First-principles data

| compound | symmetry | case | theory | remark | electron affinity (EA) [eV] |
|---|---|---|---|---|---|
| triclinic C6H8Ag2N4O6S | P-1 | (1-11) slab, Ag (out of AgC2HSO) termination above HN (out of HNO), O, CN, O (out of HNO), C2HSO (out of AgC2HSO) and 2 H, from the bulk band edges | HSE | - | 3.85 |
| orthorhombic BiAlO4 | Cmmm | (331) slab, O termination above BiAlO2, from the bulk band edges | r²SCAN | - | 7.00 |
| monoclinic ordered RuSe0.5S1.5 | P21 | (010) slab, 2 S termination above 2 Ru, from the bulk band edges | HSE | - | 4.36 |
| orthorhombic divanadium trioxide | Iba2 | (011) slab, O termination above VO, O and 2 V, from the bulk band edges | HSE | - | 2.72 |
| monoclinic Re3S4Br | P21/c | (001) slab, S termination above ReS2, from the bulk band edges | r²SCAN | - | 4.22 |
| hexagonal Ge2Sb2Te5 | P-3m1 | (0001) surface, ending in Te over Sb, from the bulk band edges | r²SCAN+rVV10 | - | 4.18 |
| orthorhombic NaBeB3O6 | Pna21 | (010) slab, O termination above Be, from the bulk band edges | HSE | - | 1.31 |
| Tm2OS2 | P21/c | (100) surface, ending in S over Tm, from the bulk band edges | HSE | 4f levels left out | 2.07 |
| triclinic C4H8Li2O8 | P-1 | (1-11) slab, H (out of C2H3) termination above HO, HO, O, C2H2 (out of C2H3) and H, from the bulk band edges | r²SCAN+rVV10 | - | 1.50 |
| cubic ordered ZnTe0.75Se0.25 | P-43m | (100) slab, half a plane of Zn termination above 2 Te, from the bulk band edges | r²SCAN+rVV10 | - | 3.62 |
| Th2S3-type dititanium trioxide | Pnma | (101) slab, O termination above O and Ti, from the bulk band edges | r²SCAN+U | - | 3.54 |
| MnSeO3 | P21/c | (001) surface, ending in MnO over O, from the bulk band edges | r²SCAN+U | - | 2.17 |